DFT results

Formula, Symmetry, Functional, Result
AgHP₂O₆, C2/c, r2SCAN+rVV10, hydrostatic bulk modulus 33.3 GPa
Au₂BiSb, R3̄m, r2SCAN+rVV10, interband ε2 (0.5 eV) 127; interband ε2 (0.75 eV) 38; interband ε2 (1 eV) 25; interband ε2 (1.25 eV) 28; interband ε2 (1.5 eV) 27; interband ε2 (2 eV) 25